DFT results

Within r2SCAN+rVV10, BaYAuSe2S [Cmcm] is found to have a conduction-band effective mass of 0.76 m_e.

Within r2SCAN meta-GGA, Na₃NbO₄ [#12] is found to have a ⟨q_Bader⟩(Na) of 0.87 e, a ⟨q_Bader⟩(Nb) of 2.78 e and a ⟨q_Bader⟩(O) of -1.35 e.